- ZrPd2In5 in No. 139: PET-OMat-S (machine-learned potential) formation energy -0.37 eV per atom
- UAuCu4 in No. 216, +2.4% [001] uniaxial strain: GGA-PBEsol (remark: not the ground state; doubtful: a reported test of magnetic order or of stability may not show what is said of it) net magnetization 0.21 Bohr magnetons per atom
- InGeTe3 in No. 148, (0001)-plane biaxial strain: -4.5%, cell clamped out of plane: PBEsol0 (remark: doubtful) calculated smallest direct gap 1.231 eV
- cubic calcium metasilicate perovskite, (001)-plane biaxial strain: -2.25%, cell clamped out of plane: HSE calculated band gap Eg 6.52 eV
- HfO2 in Pbca: DD-r²SCANH calculated band gap Eg 6.91 eV; vs experiment: HfO2 (monoclinic, P21/c): band gap = 5.8 eV
- SiGe in No. 91: PET-MAD-S 1.6 (machine-learned potential) volume 21.4 A^3/atom
- MgTaRu2 in No. 123: HSE formation energy -0.52 eV per atom
- NbMoCu2Al4 in No. 5: r²SCAN+SOC formation energy -0.19 eV per atom
- Na2InGaSe4 in No. 82: AM05 electron effective mass m* 0.23 m₀
- FeZn6 in No. 225, (111) biaxial strain, ε = +2%: MACE-MPA-0 (machine-learned potential) total energy per atom referenced to zero strain 6.302 meV per atom, average in-plane stress (σxx + σyy)/2 (tensile > 0) 3.210 GPa
- SiBi4Te7 in No. 164, pressurized to 4 GPa: HSE calculated smallest direct gap 0.604 eV
- Ca4Bi4O8IBr3 in No. 8: r²SCAN volume 20.4 A^3/atom
- L21 GdAg2In: r²SCAN mean density of states in a window of roughly ±0.2 eV centred on EF 0.335 states/eV per atom, average Fermi velocity 7.418 10⁵ m/s, spin polarization near EF -18.96 %, largest local magnetic moment (spin contribution) 7.142 μ_B
- BaCa3O4 in No. 221: WC incompressibility 99 GPa
- BaMn2Sn2 in I4/mmm: HSE12 net magnetization 0.00 Bohr magnetons per atom
- Ag3CuAl4 in Pmmm: MS2 mean density of states in a window of roughly ±0.2 eV centred on EF 0.350 states/eV per atom